DFT results

Task: estimate the DFT-r2SCAN result for a Ga atom (neighbours O at 1.82, 1.87 and 1.89 Å; H at 1.58 Å; nearest metal Zn at 2.86 Å; 1.58 Å from the defect) at an O vacancy holding one H (charge 0; as H on metal; the missing O was bonded to 2 Ga and 1 Zn; nearest metals Ga at 1.6 Å, Zn at 2.1 Å, Ga at 2.3 Å, Ga at 3.1 Å and Zn at 3.1 Å) in amorphous oxide with a metal composition of In:Ga:Zn = 1:2:1 (remark: a learned potential made the glass; this form is never the stable one in HSE06).
Answer: net s spin on the atom (in its PAW sphere) 0.003 electrons, net p spin on the atom (in its PAW sphere) 0.009 electrons and net d spin on the atom (in its PAW sphere) 0.001 electrons

Q: What does DFT-r2SCAN give for an In atom (neighbours O at 2.01, 2.08, 2.09 and 2.11 Å; nearest metal Zn at 3.02 Å; 3.68 Å from the defect) at interstitial H (charge 0; as H on metal; nearest metals Zn at 1.8 Å, Ga at 3.1 Å, Zn at 3.2 Å, In at 3.2 Å and In at 3.3 Å) in InGaZnO4 in a low-density amorphous state at 5.24 g/cm³ (remark: a learned potential made the glass; this form is never the stable one in HSE06)?
A: The net s spin on the atom (in its PAW sphere) is 0.000 electrons, the net p spin on the atom (in its PAW sphere) is 0.000 electrons and the net d spin on the atom (in its PAW sphere) is 0.000 electrons.

Q: What does DFT-r2SCAN give for an O atom (neighbours Ga at 1.84 Å (which has 4 O), In at 2.12 Å (5 O), In at 2.20 Å (5 O); 2.53 Å from the defect) at an O vacancy (charge +1; the missing O was bonded to 2 In and 1 Ga; nearest metals In at 1.9 Å, In at 2.0 Å, Ga at 2.3 Å, Ga at 3.6 Å and Ga at 3.6 Å) in amorphous In-Ga mixed oxide with a molar In-to-Ga ratio of 1:1 (remark: a learned potential made the glass; this form is never the stable one in HSE06)?
A: The net s spin on the atom (in its PAW sphere) is 0.006 electrons and the net p spin on the atom (in its PAW sphere) is 0.040 electrons.

Task: estimate the HSE06 on r2SCAN geometries result for an In atom (neighbours O at 2.00, 2.05, 2.06 and 2.07 Å; nearest metal Zn at 2.79 Å; 4.63 Å from the defect) at an O vacancy (charge +1; the missing O was bonded to 2 In and 2 Zn; nearest metals In at 2.0 Å, Zn at 2.1 Å, Zn at 2.3 Å, In at 2.8 Å and Zn at 3.2 Å) in amorphous oxide with a metal composition of In:Ga:Zn = 1:3:2 (remark: a learned potential made the glass; this form is never the stable one in HSE06).
Answer: net s spin on the atom (in its PAW sphere) 0.002 electrons, net p spin on the atom (in its PAW sphere) 0.001 electrons and net d spin on the atom (in its PAW sphere) 0.000 electrons

Task: estimate the HSE06 on r2SCAN geometries result for a Ga atom (neighbours O at 1.81, 1.85, 1.87 and 1.96 Å; nearest metal Ga at 2.80 Å; 4.53 Å from the defect) at an O vacancy (charge +1; the missing O was bonded to 3 Ga; nearest metals Ga at 1.7 Å, Ga at 2.3 Å, Ga at 3.1 Å, Ga at 3.3 Å and Ga at 3.6 Å) in Ga2O3 with an amorphous structure (remark: a learned potential made the glass; this form is never the stable one in HSE06).
Answer: net s spin on the atom (in its PAW sphere) 0.002 electrons, net p spin on the atom (in its PAW sphere) 0.004 electrons and net d spin on the atom (in its PAW sphere) 0.001 electrons

Q: What does LAK on r2SCAN geometries give for a Zn atom (neighbours O at 2.02, 2.02, 2.08, 2.10 and 2.12 Å; nearest metal Ga at 2.90 Å; 4.94 Å from the defect) at an O vacancy (charge +1; the missing O was bonded to 2 Ga and 1 Zn; nearest metals Ga at 1.6 Å, Ga at 1.8 Å, Zn at 2.5 Å, Ga at 3.0 Å and Zn at 3.3 Å) in amorphous Ga-Zn mixed oxide with a molar Ga-to-Zn ratio of 1:1 (remark: a learned potential made the glass; this form is never the stable one in HSE06)?
A: The net s spin on the atom (in its PAW sphere) is 0.002 electrons, the net p spin on the atom (in its PAW sphere) is 0.002 electrons and the net d spin on the atom (in its PAW sphere) is 0.003 electrons.

Task: estimate the DFT-r2SCAN result for a Zn atom (neighbours O at 1.90, 1.96 and 1.96 Å; nearest metal Zn at 2.69 Å; 2.03 Å from the defect) at an O vacancy (charge +1; the missing O was bonded to 4 Zn; nearest metals Zn at 1.8 Å, Zn at 1.9 Å, Zn at 2.0 Å, Zn at 2.5 Å and Zn at 3.2 Å) in amorphous In-Zn oxide (In:Zn = 1:5) (remark: a learned potential made the glass; this form is never the stable one in HSE06).
Answer: net s spin on the atom (in its PAW sphere) 0.021 electrons, net p spin on the atom (in its PAW sphere) 0.028 electrons and net d spin on the atom (in its PAW sphere) 0.010 electrons

Q: What does DFT-r2SCAN give for an H atom (neighbours In at 1.87 Å (which has 5 O), In at 2.14 Å (4 O); nearest O at 2.56 and 2.77 Å) at an O vacancy holding one H (charge 0; as H on metal; the missing O was bonded to 3 In; nearest metals In at 2.1 Å, In at 2.1 Å, In at 3.1 Å, In at 3.7 Å and Ga at 3.7 Å) in amorphous In-Ga-Zn oxide (In:Ga:Zn = 10:1:1) (remark: a learned potential made the glass; it may ionize in a larger cell; this form is never the stable one in HSE06)?
A: The net s spin on the atom (in its PAW sphere) is 0.004 electrons.